We ran PBE0-D3(BJ)/SMD//B3LYP-D4 on the aqueous cleavage of the Ge-S bond of GeH2(OH)-SGeH3 (a cluster model of GeS2) by HCl (3 further explicit waters, etchant at 1 mol/L, its parts already together, direct path with no adduct) (remark: this method missed its lab check) and found that its Gibbs energy barrier at 25 °C (largest rise from the reactants or any minimum reached first) is 56.4 kJ/mol and its log10 of the Eyring rate per bond in s⁻¹ (25 °C, 1 mol/L of preassociated etchant) is 2.9.
When the reaction [C4H9O3P]H* + HfCl4 → [C4H9O3P]HfCl3* + HCl at a full inhibitor layer of butylphosphonic acid (bound by BuPO3H2 → PC4H10O3* + H*; 3.8 per nm²) on bare TiSi₂(001) in the C54 phase (1.57 nm² cell, gas at 10 Pa) is calculated with transition-state theory on rev-vdW-DF2//r²SCAN+rVV10 (remark: not checked against measurements; a chelated product may be lower; the slab has a lower form; with estimated vibrations), the log10 of the net rate per site in s⁻¹, ignoring competing reactions (150 °C) is 3.9, the log10 of the net rate per site in s⁻¹, ignoring competing reactions (250 °C) is 3.3 and the log10 of the net rate per site in s⁻¹, ignoring competing reactions (350 °C) is 2.7.
We ran r²SCAN+rVV10 on the reaction O-H* + SiH(NMe2)3 → O-SiH(NMe2)2* + HNMe2 (first ligand exchange) on amorphous SiO₂ with 4.1 OH/nm² (1.45 nm² cell) (remark: one patch of a glass that a learned potential made) and found that its zero-point correction to the adsorption energy before reaction is 0.04 eV and its zero-point correction to the reaction energy (from the separated reactants to the separated products) is -0.02 eV.
We ran transition-state theory on r²SCAN+rVV10 on the reaction C4H12NOSi* + H2O → C4H13NOSi + OH* at a full inhibitor layer of bis(dimethylamino)dimethylsilane (bound by SiMe2(NMe2)2 + H* → SiC4H12N* + C2H7N; 1.7 per nm²) on amorphous HfO2 with 6.7 OH per nm² (1.19 nm² cell, gas at 10 Pa) (remark: this method missed its lab check on layers' densities and losses; one patch of a glass that a learned potential made) and found that its Arrhenius activation energy of the reaction from the adsorbed state (250 °C) is 0.47 eV, its log10 of the prefactor of the reaction from the adsorbed state in s⁻¹ (250 °C) is 11.9, its log10 of the rate constant of the reaction from the adsorbed state in s⁻¹ (250 °C) is 7.3, its Arrhenius activation energy of desorption of the gaseous product (250 °C) is 0.97 eV, its log10 of the prefactor of desorption of the gaseous product in s⁻¹ (250 °C) is 19.2 and its log10 of the rate constant of desorption of the gaseous product in s⁻¹ (250 °C) is 9.8.
When the reaction AlH3(N(CH3)3)* → AlH3* + N(CH3)3* on Al-terminated θ-CuAl2(001) precovered with 1.1 acac per nm² (1.83 nm² cell, acac: acetylacetonate) is calculated with harmonic transition-state theory on RPBE//rev-vdW-DF2 (remark: only an estimate, as no saddle converged; may be too fast, as any rise to the separated fragments isn't counted), the log10 of the forward rate constant in s⁻¹ (200 °C) is 7.0, the log10 of the forward rate constant in s⁻¹ (300 °C) is 8.1, the log10 of the forward rate constant in s⁻¹ (400 °C) is 8.9 and the log10 of the reaction probability per collision from the gas (300 °C, if the layer doesn't block it) is -3.5.
We ran HISS + one-dimensional multiphonon theory with HSE06 coupling on an Ir-on-Al substitution in alpha-Al₂O₃ (net spin 1 μB at charge +1 and 0 μB at charge 0) (remark: such values missed their lab check badly, and real capture can be far faster) and found that its direct multiphonon capture cross-section at 300 K (hole capture at charge 0) is 7.3e-21 cm².
We ran DD-PBE0 on an O vacancy in amorphous In-Ga-Zn oxide (In:Ga:Zn = 10:1:1) (177-atom sample no. 2, Fermi level at the conduction band minimum, against ½O2) (remark: a learned potential made the glass; not checked against measurements; the highest saddle's energy is only estimated) and found that its lowest formation energy plus long-range migration barrier (charge +2) is 3.02 eV.
When TaN (Fm3̄m) (in tension along [111], other stresses relaxed) is calculated with r2SCAN (remark: in r2SCAN the structure is unstable, or nearly so, even before it's strained), the strain energy (at 1% tensile strain) is 0.4 meV/atom, the strain energy (at 2.5% tensile strain) is 2.5 meV/atom, the strain energy (at 5% tensile strain) is 10.1 meV/atom, the strain energy (at 7.5% tensile strain) is 23.1 meV/atom, the strain energy (at 10% tensile strain) is 39.9 meV/atom and the strain energy (at 12.5% tensile strain) is 59.2 meV/atom.
When a Zn atom (neighbours O at 1.88, 1.89 and 1.96 Å; nearest metal Ga at 2.89 Å; 3.06 Å from the defect) at an O vacancy (charge +2; the missing O was bonded to 2 Ga and 2 Zn; nearest metals Ga at 2.5 Å, Zn at 2.6 Å, Zn at 3.0 Å, Ga at 3.1 Å and Zn at 3.1 Å) in amorphous gallium zinc oxide with an atomic Ga:Zn ratio of 1:1 is calculated with HSE06 ΔSCF on r²SCAN geometries (remark: not checked against measurements; a learned potential made the glass; without the cell's charged background, about 0.2 eV higher per unit of positive charge), the core-level Zn 2p binding-energy shift (relative to its element's mean in the defect-free film) is 1.28 eV.
We ran HSE06 on the vacancy-vacancy pair (V_{Ge}–V_{Si}) in zinc-blende SiGe (an ordered alloy, charge +1, spin 1/2, about Cs symmetry) and found that its net spin on all the Ge atoms is 0.35 electrons and its net spin on all the Si atoms is 0.65 electrons.
We ran scalar-relativistic r²SCAN on an isolated pair of neutral O and Ti atoms (lowest electronic state found, the interaction energy over the bare nuclei's repulsion) (remark: not checked against measurements; r2SCAN's free Ti atom has a configuration that isn't the lowest in CCSD(T)) and found that its screening function (0.7 Å apart) is 0.0335, its screening function (0.8 Å apart) is 0.0205, its screening function (0.9 Å apart) is 0.0123, its screening function (1 Å apart) is 0.00693, its screening function (1.1 Å apart) is 0.00311 and its screening function (1.2 Å apart) is 0.000277.
When a freestanding (111) thin film (t = 0.31 nm) of NiSi₂ (Fm3̄m) (3 atomic layers, both faces Si-terminated and cut 0.78 Å above the next Ni layer) is calculated with PBEsol on rescaled r²SCAN geometries, the density of states at the Fermi level is 0.535 states/(eV atom).
When As on Al's site in wurtzite AlN (P63mc) (neutral) is calculated with PBEsol, the on-site force constant of As (softest direction) is 15.3 eV/Å², the on-site force constant of As (intermediate direction) is 15.3 eV/Å² and the on-site force constant of As (stiffest direction) is 18.8 eV/Å².
We ran harmonic transition-state theory on r²SCAN+rVV10//rev-vdW-DF2 on the dissociation of adsorbed CH₃N(C)CH₂CN(CH₂)CH₃ into adsorbed CH₃N(C)CH₂CN(CH)CH₃ and H on Ni(111) (remark: the same calculation in rev-vdW-DF2 missed its lab check on barriers) and found that its log10 of the forward rate constant in s⁻¹ (200 °C) is 9.2, its log10 of the forward rate constant in s⁻¹ (300 °C) is 10.0, its log10 of the forward rate constant in s⁻¹ (400 °C) is 10.5 and its log10 of the backward rate constant in s⁻¹ (300 °C, per site at unit coverages) is 7.7.
We ran ωB97M-V/C-PCM//B3LYP-D4 on the aqueous cleavage of the Zn-O bond of Zn(OH)(H2O)2-OSn(OH)3 (a cluster model of an oxide of In, Ga, Zn or Sn, such as IGZO or ITO) by H2O2 (keeping its O-O bond) (3 further explicit waters, etchant at 1 mol/L, an alternative to the lowest path found, a path on which the metal first binds the new group) (remark: this method missed its lab check; rough, as a constrained structure stands in for a saddle; the metal has fewer neighbors than in many solids, so may react far more easily than its film; the metal may hold too few waters; ωB97M-V's barriers on metals are below measured ones; forms with a further bridge, which can be much lower, were left out) and found that its Gibbs energy barrier at 25 °C (largest rise from the reactants or any minimum reached first) is 39.7 kJ/mol.
We ran r²SCAN + spin-orbit coupling + Boltzmann transport with a constant mean free path on CsCl-type LaIn (Pm3̄m) (r2SCAN structure) (remark: the same calculation in r2SCAN missed its lab check; the lattice has imaginary phonons at 295 K in one or more functionals; the mean Hall coefficient's sign depends on the scattering that is assumed) and found that its ordinary weak-field Hall coefficient at 295 K (negative if electron-like) is 4.55 ×10⁻¹⁰ m³/C.
We ran ωB97M-V//ωB97X-D3(BJ) on the unimolecular gas-phase decomposition of Co(SiCl₃)(CO)₃ to Co(SiCl₃)(CO)₂ + CO (remark: not checked against measurements; far from the other functionals; the double hybrid and the other functionals disagree; a ground state's spin is unsure) and found that its bond dissociation energy at 0 K is 1.05 eV.
We ran optB88-vdW//rev-vdW-DF2 on an adlayer of NO on Si-terminated IrSi(011) (axes b < a < c) (1.57 nm² cell) (remark: not checked against measurements; the program warned about an electronic state) and found that its mean adsorption energy per adsorbate (negative if bound) (10.2 per nm²) is -1.29 eV.
We ran ωB97M(2)//PBE0-D3(BJ) on the gas-phase reaction Al(C2H5)2(dmap) → Al(CH3N(CH2)CH2CH(CH3)O)(C2H5) + C2H6 (dmap: 1-dimethylamino-2-propoxide) (remark: the same calculation in ωB97M-V missed its lab check on main-group barriers) and found that its activation enthalpy at 298 K (one step) is 233.7 kJ/mol.
We ran CCSD(T)//PBE0-D3(BJ) on the gas-phase reaction AsH2(NMe2) → AsH + HNMe2 (remark: not checked against measurements) and found that its reaction enthalpy at 298 K is 123.9 kJ/mol.
When an isolated neutral P–I atom pair (lowest electronic state found, classical scattering by the repulsive part of the potential, by centre-of-mass energy) is calculated with scalar-relativistic r²SCAN (remark: not checked against measurements), the momentum-transfer cross section (at 100 eV) is 4.52 Å², the momentum-transfer cross section (at 300 eV) is 2.62 Å², the momentum-transfer cross section (at 1000 eV) is 1.32 Å² and the momentum-transfer cross section (at 3000 eV) is 0.627 Å².
We ran rev-vdW-DF2 on r²SCAN+rVV10 geometries on Y single atom + V_Se(top) in free-standing 1H-MoSe₂ monolayer (remark: not checked against measurements) and found that its barrier to pass through the sheet from where it lands (from above) is 4.84 eV and its barrier to pass through the sheet from where it lands (from below) is 1.78 eV.
When an O atom (bonded to 2 In and 1 Zn; 3.99 Å from the defect) at an O vacancy (charge +2; the missing O was bonded to 2 Ga and 1 Zn; nearest metals Ga at 2.1 Å, Ga at 2.7 Å, Zn at 2.7 Å, Ga at 3.4 Å and Zn at 3.9 Å) in amorphous InGaZnO₄ generated with a cooling rate of 270 K/ps is calculated with r2SCAN (remark: not checked against measurements; a learned potential made the glass; without the cell's charged background, about 0.2 eV higher per unit of positive charge; with the core hole its sign may differ), the initial-state O 1s binding-energy shift (relative to its element's mean in the defect-free film) is -0.16 eV and the initial-state O 1s binding-energy shift (relative to the same atom without the defect) is 0.16 eV.
When vacancy-mediated Si diffusion in TaC (Fm3̄m) (on Ta's site, paired with a vacancy of Ta) is calculated with RPBE on r²SCAN geometries (remark: not checked against measurements), the solute-vacancy binding energy (positive if they attract) is 0.10 eV.
We ran PBEsol on InP (F-43m) (in uniaxial strain normal to (111), lateral lattice held) and found that its true tensile stress (at 1.2% tensile strain) is 1.47 GPa, its true tensile stress (at 3% tensile strain) is 3.54 GPa, its true tensile stress (at 6% tensile strain) is 6.61 GPa, its true tensile stress (at 9% tensile strain) is 9.13 GPa, its true tensile stress (at 12% tensile strain) is 11.0 GPa and its true tensile stress (at 15% tensile strain) is 11.9 GPa.
When bis(cyclopentadienyl)dimethylhafnium adsorbed on β-Si₃N₄(0001) with 6.0 OH/nm² and 6.0 NH/nm² (1.50 nm² cell, gas at 10 Pa) is calculated with transition-state theory on ωB97M-V//r²SCAN+rVV10 (remark: not checked against measurements; the slab has a lower form), the log10 of the equilibrium fractional coverage by the intact molecule, ignoring reactions (250 °C) is -7.2.
We ran RPBE on Cu (Fm3̄m) (in biaxial tension in (110), equal strains in the plane, free along its normal) and found that its mean in-plane true stress (at 0.8% biaxial strain) is 1.68 GPa, its mean in-plane true stress (at 2% biaxial strain) is 4.11 GPa, its mean in-plane true stress (at 4% biaxial strain) is 7.75 GPa and its mean in-plane true stress (at 6% biaxial strain) is 10.8 GPa.
We ran r2SCAN on an O atom (bonded to 3 In and 1 Ga; to 3 In without the defect; 2.63 Å from the defect) at interstitial H (charge -1; as a hydroxyl; nearest metals Ga at 2.4 Å, Zn at 2.5 Å, Ga at 2.8 Å, Ga at 2.9 Å and In at 3.0 Å) in amorphous phase of In-Ga-Zn-O with 4:2:3 cation stoichiometry (remark: not checked against measurements; a learned potential made the glass; it may ionize in a larger cell; metals trap two of the electrons, and in HSE06 such forms are almost never as stable as charge +1; includes a lasting rearrangement of the glass; without the cell's charged background, about 0.2 eV higher per unit of positive charge; with the core hole its sign may differ) and found that its initial-state O 1s binding-energy shift (relative to its element's mean in the defect-free film) is -0.34 eV and its initial-state O 1s binding-energy shift (relative to the same atom without the defect) is 0.03 eV.
We ran r²SCAN + Boltzmann transport with a constant mean free path on Hf2Rh (Fd-3m) (r2SCAN structure) (remark: this method missed its lab check; the mean Hall coefficient's sign depends on the scattering that is assumed; may not be converged; the bands' parts of the mean Hall coefficient nearly cancel, so unequal scattering could change even its sign) and found that its ordinary weak-field Hall coefficient at 295 K (negative if electron-like) is -0.731 ×10⁻¹⁰ m³/C.
We ran r²SCAN+rVV10 on t-phase ZrO₂ (P42/nmc) doped with 3.12% Ga (cation-site basis) and 1.56% F (anion-site basis) (stress-free, one quasi-random Zr31GaO63F cell) and found that its mean Bader charge of Ga is 2.00 e, its mean Bader charge of Zr is 2.70 e, its mean Bader charge of O is -1.35 e and its mean Bader charge of F is -0.82 e.
When a parallel bilayer of H-MoTe2 sliding from AbA BcB to AbA CaC stacking (at -1% biaxial strain, sites lettered from the bottom, anions in capitals) is calculated with r²SCAN+rVV10 (remark: this method missed its lab check), the width of a shear domain wall (Frenkel-Kontorova model) is 3.85 nm.
When a surface vacancy in fcc Ir(311) (in a larger cell of 165 sites, ideal cut) is calculated with RPBE (remark: the same calculation in r2SCAN missed its lab check on pure metals' adatoms), the migration barrier (along [0-11]) is 1.49 eV and the migration barrier (across [0-11]) is 1.69 eV.